1. HfZrO4 (Cmmm), interstitial Cu: DD-RSH-CAM (remark: this charge state isn't settled) Cu–O nearest-neighbour bond length for charge +3 1.85 angstrom, Cu–O nearest-neighbour bond length for charge +2 1.85 angstrom, Cu–O nearest-neighbour bond length for charge +1 2.00 angstrom, Cu–O nearest-neighbour bond length for charge 0 2.00 angstrom
2. anatase TiO₂, Cu substituting for Ti: r²SCAN (remark: this charge state isn't settled) Cu–O nearest-neighbour bond length for charge +3 1.84 angstrom, Cu dopant offset from the lattice site at q = +3 0.20 angstrom, Cu–O nearest-neighbour bond length for charge +2 1.80 angstrom, Cu dopant offset from the lattice site at q = +2 0.42 angstrom
3. ferroelectric LiNbO3 (R3c), interstitial Cu: HSE Cu–O nearest-neighbour bond length for charge +5 1.84 angstrom
4. bixbyite In₂O₃ (Ia3̄, cubic), Cu substituting for In, on the 8a site with 6 O neighbours at a mean 2.18 Å: r²SCAN (remark: this charge state isn't settled) Cu–O nearest-neighbour bond length for charge -1 2.04 angstrom, Cu dopant offset from the lattice site at q = -1 0.01 angstrom
5. ZrO2 (P42/nmc), Cu on Zr's site: r²SCAN (remark: this charge state isn't settled) Cu–O nearest-neighbour bond length for charge +7 1.80 angstrom, Cu dopant offset from the lattice site at q = +7 0.96 angstrom, Cu–O nearest-neighbour bond length for charge +6 1.81 angstrom, Cu dopant offset from the lattice site at q = +6 0.87 angstrom